## amorphous InGaZnO₄ quenched at 270 K/ps, In atom (bonded to 6 O; 3.97 Å from the defect) at an O vacancy holding one H (charge -1; as H on metal; the missing O was bonded to 2 In and 2 Ga; nearest metals Ga at 2.1 Å, In at 2.4 Å, Ga at 2.4 Å, In at 2.8 Å and In at 3.2 Å)
LAK on r²SCAN geometries results
remark: such values missed their lab check, which had only other elements; a learned potential made the glass; it may ionize in a larger cell; metals trap two of the electrons, and in HSE06 such forms are almost never as stable as charge +1; includes a lasting rearrangement of the glass
quadrupole coupling constant C_Q of ¹¹⁵In: 185 MHz